DFT results

an extra Ag atom in amorphous La2Si2O7, charge +2, Fermi level at mid-gap, mean over cells' lowest sites by HSE06 on r2SCAN geometries (remark: not checked against measurements; a learned potential made the glass; the glass settled further in some cells) => solution energy relative to a free silver atom 0.74 eV